Relaxed structures from a DFT study of these cases:
- an As vacancy with added H near the interface of Al2O3 on As-terminated In0.5Ga0.5As(001)
- an As vacancy near the interface of Al2O3 on As-terminated In0.5Ga0.5As(001)

They can include metastable forms and reference structures, such as a clean host or a free molecule. Learned potentials proposed many of the starting structures, and made any amorphous part.

A periodic cell (Al58As55Ga24H5In24O81, charge +2), relaxed in r2SCAN:
247
Lattice="11.849 0 0 0 11.7451 0 -0.5169 -0.4714 31.2563" pbc="T T T"
As 0.906 0.736 0.237
As 4.148 4.738 0.242
As 7.952 2.069 0.253
As 8.115 7.761 0.266
As 10.677 4.901 0.43
H 5.259 5.763 0.404
As 0.703 6.561 0.524
As 9.602 9.721 0.644
As 3.464 9.376 0.656
In 11.816 2.791 1.551
In 5.8 8.755 1.551
Ga 2.651 11.502 1.605
In 5.735 2.972 1.699
Ga 8.53 0.03 1.754
Ga 2.639 5.762 1.927
Ga 9.014 5.987 1.878
In 11.7 8.665 1.898
As 4.107 1.345 3.018
As 10.094 1.43 3.106
As 7.402 4.455 3.119
As 4.2 7.241 3.196
As 7.255 10.209 3.214
As 1.423 4.152 3.298
As 1.407 10.181 3.321
As 10.145 7.338 3.528
In 5.664 -0.034 4.632
Ga 8.706 2.876 4.57
In 11.597 -0.066 4.663
Ga 2.859 2.776 4.67
In 5.732 5.766 4.689
Ga 2.823 8.69 4.678
In 11.731 5.688 4.767
Ga 8.659 8.808 4.765
As 1.425 1.361 6.128
As 7.33 1.413 6.074
As 4.138 10.209 6.149
As 4.174 4.264 6.163
As 10.03 4.285 6.159
As 1.463 7.235 6.163
As 7.295 7.284 6.162
As 10.043 10.245 6.201
Ga 2.767 -0.088 7.597
Ga 8.673 -0.024 7.589
In 5.779 2.836 7.621
In 11.684 2.844 7.592
Ga 2.808 5.767 7.588
Ga 8.684 5.815 7.581
In 11.674 8.717 7.584
In 5.733 8.762 7.637
As 4.147 1.379 9.079
As 10.056 1.403 9.065
As 1.416 4.346 9.069
As 7.333 4.36 9.081
As 4.138 7.245 9.07
As 10.045 7.278 9.069
As 1.408 10.203 9.069
As 7.345 10.246 9.092
In 11.646 -0.079 10.509
Ga 2.798 2.886 10.494
Ga 8.719 2.899 10.491
In 11.626 5.79 10.514
Ga 2.775 8.721 10.488
Ga 8.706 8.771 10.541
In 5.746 -0.06 10.564
In 5.721 5.806 10.555
As 1.387 1.452 11.943
As 7.353 1.479 11.995
As 4.137 4.312 12.048
As 10.07 4.295 12.019
As 1.347 7.312 11.959
As 7.317 7.297 12.002
As 4.173 10.136 11.974
As 10.089 10.237 12.05
Ga 2.783 -0.059 13.241
Ga 8.734 0.044 13.43
Ga 2.698 5.838 13.357
Ga 8.671 5.785 13.386
In -0.17 2.853 13.509
In 5.814 2.912 13.547
In 5.77 8.744 13.55
In -0.171 8.754 13.533
As 4.14 1.25 14.806
As 4.016 7.228 14.87
As 9.982 7.209 14.877
As 1.518 10.357 14.878
As 7.414 10.358 14.888
As 1.316 4.46 14.976
As 7.352 4.48 15.044
As 10.077 1.479 15.091
Ga 3.082 3.098 15.902
Ga 8.754 8.823 16.294
Ga 2.907 8.894 16.31
In 11.431 11.345 16.315
In 5.687 -0.132 16.445
Ga 8.68 3.016 16.536
In 5.556 5.849 16.465
In 11.497 5.871 16.538
As 0.798 8.028 17.524
As 6.608 8.027 17.524
As 4.606 3.647 17.623
H 8.451 0.404 17.785
As 7.336 1.433 17.842
As 4.715 9.621 17.895
As 10.663 9.49 17.961
As 10.028 4.501 18.262
H 1.863 0.286 18.512
H 1.105 7.77 18.984
Al 3.038 3.927 19.359
O 9.627 -0.281 19.74
O 1.431 4.615 19.72
O 0.041 1.879 19.827
O 6.898 5.879 19.8
Al -0.119 3.672 19.86
Al 6.937 7.819 19.925
Al 1.6 0.899 19.963
Al 8.652 5.687 19.984
O 2.8 2.339 20.226
O 6.966 9.586 20.206
O 4.529 0.258 20.319
Al 7.462 1.745 20.317
O 8.799 7.462 20.386
Al 10.443 1.016 20.484
O 9.168 2.308 20.506
O 3.838 5.105 20.51
Al 8.357 10.646 20.534
O 6.003 2.739 20.697
Al 5.661 10.774 20.685
Al 4.426 1.861 20.788
Al 5.48 5.716 20.845
O 7.149 0.132 20.989
Al 2.147 5.786 21.016
O 5.457 7.483 21.067
O 1.15 -0.157 21.267
O 2.651 7.461 21.393
O 11.193 3.775 21.587
O 8.762 4.928 21.604
O 0.393 6.339 21.57
Al 9.864 8.204 21.67
O -0.286 8.848 21.823
O 9.155 9.832 21.879
Al 9.344 3.285 22.012
Al 4.147 8.272 22.023
O 4.754 9.982 22.046
O 10.532 0.739 22.266
Al 6.103 3.297 22.444
O 6.23 5.09 22.369
Al 1.098 7.806 22.371
Al 0.668 10.363 22.363
O 4.283 2.644 22.456
O 1.997 4.743 22.496
O 7.748 2.505 22.559
Al 0.185 4.956 22.623
Al 7.912 5.862 22.926
Al 2.721 3.271 23.008
O 9.29 7.124 22.985
O 1.954 9.351 23.015
Al 9.736 10.796 23.236
Al 11.408 1.835 23.356
O 1.243 2.429 23.404
Al 4.784 10.936 23.603
O 5.87 0.733 23.699
O 10.069 2.976 23.675
O 4.108 7.668 23.723
O 11.417 10.686 23.806
O 8.469 -0.005 23.988
Al 7.463 1.449 23.978
O 1.237 7.254 24.071
O 3.534 0.475 24.158
O 7.089 7.044 24.2
O 6.08 3.117 24.277
O -0.403 5.126 24.31
O 8.284 4.808 24.379
O 6.141 10.009 24.396
Al 4.641 1.877 24.5
O 9.058 9.413 24.526
Al 8.807 7.687 24.62
Al 2.583 8.523 24.568
O 3.269 3.281 24.718
Al 5.405 7.152 24.795
Al 9.942 4.279 24.91
O 3.767 9.92 24.863
O -0.083 1.343 25.036
Al 7.727 10.433 24.985
Al 6.668 4.561 25.125
Al 1.46 2.312 25.31
O 5.13 5.45 25.293
Al 0.805 6.064 25.321
Al -0.156 -0.359 25.406
Al 3.016 -0.355 25.705
O 7.888 1.631 25.78
Al 3.629 4.607 25.893
O 2.456 5.846 25.949
O 9.572 6.909 25.941
O 1.345 10.691 25.936
Al 5.332 9.812 26.015
O 2.456 1.247 26.323
O 4.955 1.911 26.294
O 0.945 3.623 26.3
O 5.343 8.053 26.326
O 2.225 8.382 26.323
O 9.848 3.418 26.444
O 10.281 -0.038 26.476
Al 9.527 1.616 26.586
O 7.123 10.225 26.616
Al 6.57 2.26 26.796
O 6.81 4.026 26.768
O 0.282 6.67 26.899
O 4.417 11.064 26.898
Al 10.568 7.498 27.25
O 11.137 9.198 27.26
Al 1.128 9.5 27.348
O 3.518 3.809 27.499
Al 2.122 6.927 27.496
Al 3.493 1.99 27.585
Al 1.085 3.615 28.034
Al 10.614 10.766 27.998
Al 5.202 7.569 28.061
O 3.83 6.469 28.241
Al 9.685 3.656 28.298
Al 7.694 9.963 28.282
O 9.381 1.877 28.356
Al 6.752 4.794 28.367
O 6.585 6.53 28.441
O 8.417 8.406 28.351
O 0.453 11.082 28.376
O 6.908 1.957 28.453
O 1.852 2.089 28.65
O 11.333 4.051 28.726
O 1.664 5.256 28.728
O 1.764 8.395 28.669
O 9.05 11.06 28.747
Al 4.749 11.165 28.671
O 8.46 4.857 28.771
O 10.333 6.706 28.843
O 4.691 9.105 28.794
O 4.459 1.286 28.931
Al 3.615 4.853 29.018
O 6.545 11.111 29.04
Al 8.437 6.813 29.109
Al 8.01 0.75 29.233
O 5.429 4.042 29.243
O 2.961 10.993 29.181
Al 1.536 0.409 29.362
Al -0.118 5.681 29.405
Al 3.044 9.233 29.593
Al 5.679 2.302 29.726
H 9.52 9.443 30.474

A periodic cell (Al58As55Ga24H5In24O81, charge +1, net moment 1 μB), relaxed in r2SCAN:
247
Lattice="11.849 0 0 0 11.7451 0 -0.5169 -0.4714 31.2563" pbc="T T T"
As 0.914 0.751 0.233
As 7.947 2.076 0.242
As 4.151 4.746 0.234
As 8.117 7.768 0.261
As 10.682 4.912 0.425
H 5.264 5.771 0.393
As 0.708 6.573 0.518
As 9.603 9.729 0.64
As 3.467 9.387 0.652
In 11.82 2.803 1.554
In 5.8 8.762 1.557
Ga 2.655 11.512 1.607
In 5.737 2.983 1.701
Ga 8.532 0.04 1.753
Ga 2.644 5.773 1.924
Ga 9.017 5.997 1.876
In 11.701 8.675 1.9
As 4.11 1.356 3.02
As 10.095 1.441 3.106
As 7.405 4.467 3.12
As 4.201 7.249 3.2
As 7.257 10.221 3.213
As 1.426 4.167 3.299
As 1.408 10.193 3.322
As 10.147 7.346 3.528
In 5.667 -0.023 4.641
Ga 8.708 2.887 4.578
In 11.601 -0.052 4.672
Ga 2.86 2.789 4.678
In 5.735 5.776 4.698
Ga 2.824 8.702 4.686
In 11.734 5.7 4.777
Ga 8.662 8.818 4.771
As 1.425 1.378 6.134
As 7.331 1.426 6.081
As 4.175 4.275 6.169
As 10.032 4.296 6.165
As 1.463 7.249 6.171
As 7.295 7.298 6.168
As 4.138 10.221 6.155
As 10.044 10.258 6.204
Ga 2.769 -0.07 7.61
Ga 8.677 -0.012 7.603
In 5.777 2.846 7.638
In 11.683 2.858 7.612
Ga 2.807 5.779 7.604
Ga 8.682 5.827 7.595
In 11.675 8.734 7.601
In 5.731 8.773 7.654
As 4.147 1.391 9.094
As 10.056 1.415 9.079
As 1.416 4.36 9.083
As 7.33 4.374 9.091
As 4.135 7.257 9.081
As 10.046 7.29 9.075
As 1.407 10.226 9.076
As 7.343 10.262 9.099
In 11.655 -0.052 10.538
Ga 2.794 2.896 10.524
Ga 8.711 2.909 10.514
In 11.629 5.811 10.537
Ga 2.77 8.742 10.503
In 5.753 -0.042 10.59
In 5.707 5.806 10.577
Ga 8.704 8.785 10.554
As 1.393 1.465 11.977
As 7.333 1.512 12.023
As 10.072 4.307 12.026
As 1.35 7.336 11.973
As 7.311 7.308 12.002
As 4.176 10.148 11.985
As 4.125 4.325 12.073
As 10.087 10.253 12.055
Ga 2.823 -0.031 13.285
Ga 8.728 0.067 13.433
Ga 2.67 5.838 13.396
Ga 8.663 5.796 13.392
In -0.14 2.914 13.547
In -0.177 8.77 13.55
In 5.756 2.909 13.615
In 5.763 8.743 13.566
As 4.078 1.312 14.878
As 4.016 7.231 14.891
As 9.964 7.23 14.882
As 1.532 10.36 14.881
As 7.411 10.367 14.883
As 1.367 4.464 15.021
As 7.34 4.496 15.045
As 10.086 1.497 15.073
Ga 2.709 2.809 16.308
Ga 8.748 8.845 16.305
Ga 2.9 8.891 16.335
In 11.477 11.399 16.319
In 5.646 -0.132 16.4
Ga 8.684 3.028 16.516
In 5.515 5.808 16.499
In 11.504 5.857 16.486
As 0.783 8.021 17.512
As 6.607 8.016 17.517
As 4.604 3.611 17.633
H 8.456 0.389 17.731
As 7.337 1.416 17.785
As 10.678 9.519 17.944
As 4.734 9.631 17.907
As 10.038 4.503 18.246
H 1.892 0.196 18.587
H 1.085 7.756 18.972
Al 3.039 3.912 19.343
O 9.614 -0.287 19.733
O 1.434 4.613 19.722
O 0.04 1.858 19.826
Al -0.107 3.655 19.834
O 6.91 5.869 19.802
Al 6.941 7.803 19.914
Al 1.61 0.89 19.989
Al 8.666 5.677 19.972
Al 7.461 1.719 20.232
O 6.967 9.565 20.215
O 4.52 0.268 20.319
O 2.785 2.344 20.275
O 8.809 7.453 20.381
Al 10.434 1.008 20.471
O 9.154 2.293 20.499
O 3.836 5.096 20.524
Al 8.346 10.635 20.526
Al 5.642 10.759 20.636
O 6.039 2.727 20.697
Al 4.443 1.88 20.762
Al 5.484 5.697 20.835
O 7.136 0.126 20.95
Al 2.152 5.777 21.01
O 5.459 7.465 21.062
O 1.149 -0.138 21.318
O 2.649 7.457 21.389
O 11.199 3.754 21.569
O 8.778 4.919 21.597
O 0.391 6.333 21.57
Al 9.866 8.201 21.663
O -0.285 8.844 21.827
O 9.156 9.831 21.875
Al 9.346 3.27 22
Al 4.152 8.261 22.008
O 4.748 9.976 22.025
O 10.518 0.724 22.26
Al 6.132 3.284 22.438
O 6.245 5.08 22.366
Al 1.098 7.796 22.368
Al 0.669 10.354 22.373
O 4.312 2.638 22.453
O 1.997 4.74 22.497
O 7.772 2.512 22.597
Al 0.185 4.939 22.606
Al 7.924 5.851 22.912
Al 2.732 3.259 22.966
O 9.29 7.119 22.98
O 1.954 9.343 23.018
Al 9.743 10.812 23.215
Al 11.424 1.823 23.329
O 1.255 2.421 23.379
Al 4.789 10.932 23.58
O 5.881 0.723 23.706
O 10.093 2.968 23.662
O 4.112 7.666 23.715
O 11.414 10.68 23.809
O 8.473 -0.012 23.991
Al 7.472 1.443 23.984
O 3.539 0.473 24.142
O 1.242 7.249 24.07
O 7.093 7.027 24.203
O 6.083 3.116 24.281
O -0.399 5.122 24.298
O 8.299 4.804 24.374
O 6.141 9.992 24.378
Al 4.646 1.879 24.478
O 9.059 9.402 24.523
Al 8.81 7.678 24.614
Al 2.589 8.518 24.559
O 3.264 3.277 24.696
Al 5.408 7.15 24.786
Al 9.953 4.264 24.893
O 3.77 9.92 24.852
O -0.066 1.342 25.016
Al 7.727 10.418 24.967
Al 6.675 4.569 25.109
Al 1.475 2.319 25.282
O 5.13 5.449 25.284
Al 0.812 6.051 25.31
Al -0.149 -0.353 25.399
Al 3.02 -0.353 25.689
O 7.894 1.629 25.783
Al 3.631 4.6 25.873
O 2.464 5.845 25.944
O 9.571 6.911 25.943
O 1.349 10.693 25.934
Al 5.33 9.811 25.998
O 2.459 1.249 26.308
O 4.953 1.914 26.282
O 0.952 3.626 26.281
O 5.343 8.053 26.318
O 2.232 8.385 26.317
O 9.856 3.415 26.436
O 10.296 -0.028 26.475
Al 9.53 1.617 26.584
O 7.119 10.227 26.602
Al 6.568 2.269 26.779
O 6.815 4.035 26.756
O 0.29 6.666 26.889
O 4.418 11.064 26.887
Al 10.58 7.495 27.239
O 11.142 9.197 27.257
Al 1.134 9.502 27.342
O 3.519 3.811 27.485
Al 2.129 6.928 27.484
Al 3.496 1.991 27.567
Al 1.089 3.618 28.016
Al 10.618 10.767 27.992
Al 5.204 7.573 28.052
O 3.833 6.473 28.237
Al 9.687 3.662 28.286
Al 7.691 9.972 28.268
O 9.381 1.883 28.354
O 6.906 1.964 28.438
Al 6.755 4.797 28.355
O 6.587 6.534 28.434
O 8.409 8.415 28.354
O 0.455 11.081 28.377
O 1.852 2.09 28.635
O 11.337 4.055 28.712
O 1.668 5.254 28.72
O 1.769 8.396 28.662
O 9.05 11.067 28.733
Al 4.75 11.169 28.658
O 8.463 4.862 28.763
O 10.337 6.711 28.835
O 4.694 9.108 28.788
O 4.458 1.29 28.919
Al 3.616 4.854 29.006
O 6.545 11.118 29.028
Al 8.439 6.819 29.101
Al 8.01 0.759 29.221
O 5.43 4.046 29.23
O 2.963 10.996 29.172
Al 1.539 0.414 29.354
Al -0.115 5.682 29.398
Al 3.048 9.236 29.587
Al 5.679 2.306 29.713
H 9.522 9.451 30.47

A periodic cell (Al58As55Ga24H5In24O81, charge +1, net moment 1 μB), relaxed in r2SCAN:
247
Lattice="11.849 0 0 0 11.7451 0 -0.5169 -0.4714 31.2563" pbc="T T T"
As 0.923 0.75 0.242
As 7.945 2.067 0.228
As 4.159 4.751 0.238
As 8.128 7.774 0.263
As 10.724 4.946 0.434
H 5.273 5.778 0.371
As 0.75 6.61 0.529
As 9.621 9.734 0.638
As 3.484 9.393 0.652
In -0.004 2.816 1.555
In 5.817 8.772 1.564
Ga 2.675 11.52 1.612
In 5.757 2.995 1.708
Ga 8.551 0.047 1.757
Ga 2.672 5.787 1.94
Ga 9.039 6.014 1.879
In 11.72 8.697 1.917
As 4.133 1.365 3.028
As 10.119 1.453 3.108
As 7.433 4.478 3.123
As 4.231 7.261 3.214
As 7.281 10.228 3.221
As 1.451 4.176 3.307
As 1.436 10.209 3.337
As 10.17 7.356 3.537
Ga 8.737 2.898 4.589
In 5.696 -0.01 4.652
In 11.63 -0.032 4.686
Ga 2.887 2.8 4.691
In 5.77 5.791 4.712
Ga 2.853 8.716 4.702
In 11.763 5.713 4.788
Ga 8.69 8.831 4.786
As 7.362 1.439 6.093
As 1.459 1.391 6.156
As 4.208 4.286 6.181
As 10.063 4.307 6.178
As 1.494 7.26 6.184
As 7.329 7.31 6.188
As 4.173 10.234 6.17
As 10.077 10.271 6.218
Ga 2.809 -0.06 7.634
Ga 8.712 0.003 7.619
In 11.717 2.877 7.633
Ga 2.841 5.791 7.62
Ga 8.721 5.839 7.617
In 11.711 8.748 7.619
In 5.811 2.86 7.654
In 5.768 8.791 7.675
As 4.192 1.401 9.12
As 10.093 1.428 9.098
As 1.453 4.375 9.106
As 7.37 4.381 9.11
As 4.171 7.271 9.097
As 10.088 7.302 9.098
As 1.446 10.234 9.099
As 7.383 10.279 9.121
Ga 2.829 2.904 10.546
Ga 8.753 2.921 10.542
Ga 2.811 8.75 10.532
In -0.152 -0.037 10.558
In 5.807 -0.022 10.628
In -0.176 5.829 10.572
In 5.75 5.824 10.589
Ga 8.752 8.805 10.576
As 1.429 1.476 12.003
As 7.358 7.322 12.013
As 1.387 7.36 12.015
As 4.216 10.165 12.008
As 7.408 1.515 12.071
As 4.169 4.34 12.08
As 10.118 4.315 12.054
As 10.138 10.27 12.084
Ga 2.85 -0.031 13.318
Ga 8.713 5.818 13.409
Ga 2.718 5.852 13.41
Ga 8.824 0.085 13.507
In -0.118 2.901 13.589
In 5.813 2.931 13.615
In -0.127 8.819 13.607
In 5.821 8.765 13.577
As 4.131 1.337 14.865
As 4.068 7.25 14.889
As 10.013 7.256 14.904
As 7.469 10.377 14.911
As 1.411 4.478 15.016
As 1.559 10.408 14.953
As 7.393 4.511 15.05
As 10.214 1.453 15.192
Ga 2.775 2.841 16.265
Ga 2.939 8.895 16.331
Ga 8.822 8.877 16.347
In 5.677 -0.124 16.392
Ga 8.746 3.023 16.493
In 5.561 5.822 16.489
In 11.55 5.867 16.495
In -0.087 -0.2 16.682
H 1.74 2.031 17.195
As 0.838 8.017 17.541
As 6.649 8.02 17.513
As 4.615 3.652 17.626
H 8.453 0.404 17.726
As 7.348 1.444 17.757
As 4.776 9.634 17.905
As 10.725 9.492 18.02
As 10.033 4.524 18.236
H 1.179 7.721 18.987
Al 3.022 3.923 19.308
O 9.572 -0.293 19.724
O 1.413 4.599 19.714
O -0.011 1.868 19.808
Al -0.146 3.675 19.827
O 6.882 5.846 19.79
Al 1.528 0.91 19.93
Al 6.919 7.784 19.908
Al 8.639 5.663 19.96
O 2.75 2.297 20.15
Al 7.423 1.707 20.195
O 6.941 9.539 20.228
O 4.46 0.242 20.277
O 8.776 7.432 20.38
Al 10.385 1.004 20.46
O 9.112 2.287 20.494
O 3.804 5.075 20.522
Al 8.307 10.623 20.52
Al 5.593 10.731 20.584
Al 4.398 1.857 20.72
O 5.999 2.701 20.68
Al 5.456 5.678 20.822
O 7.083 0.114 20.908
Al 2.125 5.761 21.005
O 5.43 7.444 21.05
O 1.125 -0.198 21.197
O 2.624 7.441 21.382
O 11.169 3.745 21.566
O 8.748 4.909 21.589
O 0.363 6.323 21.557
Al 9.839 8.188 21.643
O -0.311 8.831 21.81
O 9.133 9.82 21.861
Al 9.305 3.261 21.995
Al 4.129 8.247 21.994
O 4.716 9.965 22.003
O 10.516 0.724 22.242
Al 0.643 10.342 22.324
O 4.248 2.627 22.403
Al 6.086 3.261 22.419
O 6.212 5.06 22.354
Al 1.073 7.788 22.352
O 1.959 4.725 22.495
O 7.735 2.506 22.593
Al 0.148 4.937 22.599
Al 7.89 5.843 22.898
Al 2.7 3.255 22.982
O 9.271 7.106 22.969
O 1.926 9.342 22.995
Al 9.721 10.781 23.211
Al 11.388 1.828 23.328
O 1.232 2.393 23.378
Al 4.764 10.918 23.56
O 5.85 0.715 23.687
O 10.056 2.966 23.657
O 4.085 7.656 23.703
O 11.403 10.678 23.779
O 8.451 -0.028 23.971
Al 7.445 1.423 23.966
O 3.513 0.459 24.134
O 1.215 7.247 24.056
O 7.067 7.028 24.181
O 6.028 3.106 24.261
O 11.421 5.116 24.293
O 8.26 4.797 24.364
O 6.118 9.986 24.365
Al 4.618 1.858 24.484
Al 2.561 8.512 24.544
O 9.044 9.391 24.51
Al 8.789 7.664 24.601
O 3.244 3.263 24.696
Al 5.383 7.139 24.772
O 3.746 9.907 24.838
Al 9.917 4.267 24.887
O -0.108 1.335 25.015
Al 7.706 10.404 24.955
Al 6.637 4.546 25.094
Al 1.442 2.296 25.285
O 5.103 5.44 25.277
Al 0.784 6.053 25.297
Al -0.173 -0.369 25.38
Al 2.997 -0.37 25.68
O 7.868 1.616 25.763
Al 3.604 4.591 25.871
O 2.431 5.83 25.933
O 9.55 6.895 25.932
O 1.323 10.68 25.922
Al 5.308 9.797 25.985
O 2.437 1.231 26.302
O 4.932 1.893 26.28
O 0.925 3.604 26.281
O 5.322 8.039 26.306
O 2.207 8.372 26.305
O 9.826 3.405 26.421
O 10.267 -0.054 26.455
Al 9.512 1.601 26.56
O 7.101 10.206 26.589
O 6.789 4.017 26.743
Al 6.549 2.251 26.774
O 0.265 6.659 26.876
O 4.397 11.047 26.875
Al 10.553 7.479 27.239
O 11.121 9.181 27.251
Al 1.112 9.488 27.334
O 3.496 3.796 27.479
Al 2.097 6.914 27.478
Al 3.472 1.976 27.566
Al 1.062 3.602 28.016
Al 5.18 7.555 28.041
Al 10.596 10.752 27.978
O 3.806 6.456 28.224
O 9.362 1.861 28.33
Al 9.662 3.641 28.268
Al 6.732 4.782 28.344
O 8.398 8.393 28.338
Al 7.674 9.949 28.256
O 6.889 1.947 28.431
O 6.564 6.519 28.431
O 0.431 11.071 28.368
O 1.833 2.075 28.63
Al 4.73 11.151 28.648
O 11.308 4.029 28.709
O 1.639 5.233 28.722
O 1.75 8.385 28.655
O 9.03 11.046 28.722
O 8.44 4.839 28.758
O 10.316 6.688 28.834
O 4.674 9.092 28.776
O 4.44 1.272 28.914
Al 3.59 4.84 29.002
O 6.527 11.099 29.013
Al 8.421 6.803 29.101
Al 7.991 0.738 29.209
O 5.409 4.027 29.219
O 2.942 10.98 29.157
Al 1.52 0.398 29.349
Al -0.155 5.647 29.43
Al 3.03 9.222 29.581
Al 5.664 2.29 29.708
H 9.547 9.45 30.469

A periodic cell (Al58As55Ga24H5In24O81), relaxed in r2SCAN:
247
Lattice="11.849 0 0 0 11.7451 0 -0.5169 -0.4714 31.2563" pbc="T T T"
As 0.939 0.76 0.224
As 7.93 2.07 0.225
As 4.139 4.723 0.21
As 8.123 7.756 0.258
As 10.67 4.874 0.404
H 5.247 5.752 0.38
As 0.692 6.539 0.486
As 3.478 9.383 0.636
As 9.606 9.722 0.637
In 11.817 2.785 1.562
In 5.802 8.743 1.558
Ga 2.662 11.501 1.606
In 5.732 2.973 1.693
Ga 8.527 0.028 1.751
Ga 2.636 5.745 1.907
Ga 9.021 5.972 1.867
In 11.708 8.646 1.883
As 4.117 1.338 3.029
As 10.094 1.417 3.115
As 7.404 4.447 3.125
As 4.197 7.223 3.195
As 7.261 10.199 3.22
As 1.426 4.148 3.305
As 1.409 10.17 3.316
As 10.154 7.321 3.522
Ga 8.707 2.863 4.592
In 5.671 -0.046 4.655
Ga 2.86 2.765 4.69
In 5.733 5.755 4.708
Ga 2.824 8.677 4.691
In 11.604 11.662 4.686
In 11.735 5.68 4.79
Ga 8.668 8.787 4.78
As 7.337 1.397 6.1
As 1.433 1.347 6.154
As 4.181 4.245 6.187
As 10.039 4.267 6.181
As 1.469 7.222 6.187
As 7.302 7.268 6.186
As 4.144 10.19 6.167
As 10.051 10.22 6.222
Ga 2.782 -0.106 7.64
Ga 8.684 -0.047 7.628
In 11.687 2.826 7.639
Ga 2.81 5.745 7.629
Ga 8.69 5.792 7.626
In 11.681 8.697 7.634
In 5.78 2.811 7.666
In 5.738 8.746 7.678
As 4.169 1.344 9.135
As 10.065 1.373 9.104
As 1.424 4.321 9.114
As 7.344 4.328 9.12
As 4.142 7.224 9.102
As 10.058 7.247 9.114
As 1.417 10.189 9.105
As 7.35 10.23 9.131
Ga 2.779 8.701 10.544
In 11.666 -0.091 10.577
Ga 2.798 2.845 10.561
Ga 8.722 2.858 10.56
In 5.716 5.769 10.598
In 11.641 5.765 10.594
Ga 8.717 8.755 10.594
In 5.781 -0.078 10.663
As 1.399 1.419 12.023
As 1.354 7.31 12.02
As 7.32 7.265 12.024
As 4.177 10.11 12.033
As 7.391 1.454 12.107
As 10.093 4.235 12.074
As 4.142 4.281 12.09
As 10.101 10.219 12.1
Ga 2.802 -0.095 13.359
Ga 8.672 5.741 13.411
Ga 2.688 5.8 13.413
Ga 8.823 0.039 13.568
In -0.156 2.812 13.639
In 5.778 2.868 13.643
In 5.778 8.699 13.604
In -0.169 8.76 13.621
As 4.077 1.295 14.899
As 4.038 7.164 14.92
As 9.965 7.18 14.886
As 7.424 10.32 14.922
As 1.382 4.432 15.014
As 1.489 10.343 14.978
As 7.366 4.444 15.075
As 10.252 1.337 15.281
Ga 2.744 2.831 16.31
Ga 2.882 8.829 16.328
Ga 8.758 8.784 16.336
In 5.633 -0.177 16.41
Ga 8.76 2.955 16.499
In 5.529 5.738 16.549
In 11.507 5.807 16.49
In 0.029 11.463 16.898
H 1.693 2.083 17.242
As 6.584 7.969 17.522
As 0.756 7.954 17.552
H 8.416 0.342 17.73
As 4.586 3.565 17.694
As 7.323 1.394 17.75
As 4.707 9.58 17.905
As 10.589 9.373 17.986
As 10.028 4.484 18.256
H 1.077 7.634 18.997
Al 0.97 0.348 19.432
Al 3.077 3.987 19.434
O 9.555 -0.256 19.725
O 1.426 4.636 19.699
O -0.061 1.816 19.774
Al -0.089 3.632 19.814
O 6.889 5.872 19.812
Al 6.924 7.822 19.915
Al 8.645 5.68 19.972
O 4.504 0.329 20.194
Al 7.415 1.734 20.175
O 6.929 9.591 20.188
O 8.757 7.457 20.397
Al 10.321 1.047 20.494
O 9.084 2.336 20.487
O 3.832 5.25 20.509
Al 8.296 10.657 20.522
Al 5.584 10.788 20.567
O 2.891 2.675 20.667
O 6.054 2.784 20.687
Al 4.478 1.903 20.771
O 7.08 0.153 20.93
Al 5.486 5.742 20.867
Al 2.123 5.83 21.007
O 0.876 11.304 20.959
O 5.471 7.506 21.096
O 2.607 7.512 21.4
O 11.201 3.722 21.549
O 8.774 4.935 21.604
O 0.377 6.324 21.573
Al 9.801 8.213 21.665
O -0.361 8.781 21.879
O 9.118 9.86 21.871
Al 9.32 3.282 22.002
Al 4.129 8.296 21.995
O 4.695 10.029 21.983
O 10.482 0.765 22.254
Al 0.568 10.297 22.31
O 6.245 5.097 22.386
Al 1.055 7.779 22.404
O 4.444 2.554 22.543
Al 2.715 3.135 22.535
Al 6.163 3.296 22.451
O 2.011 4.736 22.461
O 7.775 2.509 22.618
Al 0.207 4.908 22.587
Al 7.917 5.868 22.917
O 9.249 7.142 22.987
O 1.873 9.366 23.031
O 1.268 2.386 23.228
Al 9.707 10.829 23.225
Al 11.421 1.869 23.283
Al 4.775 10.943 23.567
O 10.084 2.991 23.651
O 4.09 7.697 23.7
O 5.882 0.692 23.791
O 11.394 10.732 23.776
O 8.446 0.007 23.998
Al 7.447 1.47 24.02
O 3.509 0.48 24.09
O 1.244 7.224 24.092
O 7.074 7.027 24.229
O 6.136 3.116 24.312
O -0.401 5.122 24.268
O 6.108 9.939 24.341
Al 4.607 1.919 24.411
O 8.308 4.829 24.374
Al 2.556 8.532 24.549
O 9.032 9.422 24.519
O 3.222 3.275 24.599
Al 8.783 7.696 24.623
Al 5.376 7.159 24.774
O 3.742 9.939 24.833
Al 9.956 4.279 24.876
Al 7.675 10.427 24.933
O -0.012 1.418 24.962
Al 1.565 2.405 25.14
Al 6.679 4.604 25.101
O 5.117 5.448 25.245
Al 0.847 5.966 25.316
Al -0.122 -0.267 25.351
Al 2.999 -0.315 25.649
O 7.893 1.643 25.807
Al 3.608 4.58 25.784
O 2.518 5.895 25.939
O 9.563 6.935 25.945
O 1.335 10.73 25.921
Al 5.29 9.816 25.972
O 4.927 1.951 26.248
O 0.995 3.725 26.172
O 2.443 1.294 26.251
O 5.308 8.06 26.31
O 2.217 8.426 26.31
O 10.331 0.034 26.445
O 9.863 3.438 26.426
Al 9.521 1.65 26.586
O 7.077 10.239 26.572
Al 6.542 2.308 26.75
O 6.816 4.072 26.75
O 0.307 6.649 26.879
O 4.393 11.089 26.858
Al 10.611 7.502 27.209
O 11.137 9.211 27.239
Al 1.126 9.538 27.327
O 3.496 3.833 27.441
Al 3.488 2.013 27.511
Al 2.15 6.966 27.456
Al 1.106 3.651 27.929
Al 10.61 10.791 27.946
Al 5.204 7.598 28.048
Al 7.666 10.006 28.235
Al 9.689 3.694 28.276
Al 6.751 4.821 28.347
O 3.83 6.513 28.258
O 9.371 1.92 28.356
O 6.885 2.004 28.416
O 6.585 6.556 28.427
O 8.37 8.453 28.369
O 0.441 11.098 28.368
O 1.824 2.112 28.575
O 11.352 4.087 28.648
Al 4.733 11.198 28.624
O 1.682 5.266 28.692
O 1.761 8.422 28.65
O 9.034 11.103 28.672
O 8.462 4.891 28.754
O 10.34 6.74 28.812
O 4.692 9.143 28.771
O 4.433 1.318 28.886
Al 3.606 4.872 28.965
O 6.53 11.161 28.996
Al 8.437 6.847 29.08
Al 7.991 0.792 29.187
O 5.411 4.073 29.208
O 2.952 11.019 29.156
Al 1.53 0.444 29.321
Al -0.089 5.709 29.338
Al 3.044 9.26 29.571
Al 5.653 2.329 29.686
H 9.506 9.459 30.462
